| crystal | case | method | remark | net Rh growth per cycle (100 °C) [atoms/nm²] | net Rh growth per cycle (200 °C) [atoms/nm²] | net Rh growth per cycle (300 °C) [atoms/nm²] | net Rh growth per cycle (400 °C) [atoms/nm²] |
|---|---|---|---|---|---|---|---|
| thermal ALD of Rh on Rh(211) from Rh(acac)(cod), then Al(CH3)3 | doses: 10 Pa for 2 s then 100 Pa for 10 s, with 5 s purges, acac: acetylacetonate, cod: 1,5-cyclooctadiene | a mean-field microkinetic model on r2SCAN+rVV10//rev-vdW-DF2 (worse than guessing on published processes) | this model missed its lab check; every site acts as a step edge in the model; the precursor already loosens a ligand as it lands; the model has no sink for the precursor's carbon, so any that stays limits growth; the slab's lower magnetic state isn't used; no growth of Rh, with solid C favoured; that may be false, as this functional puts deposition too far uphill | 0.00 | 0.00 | 0.00 | 0.00 |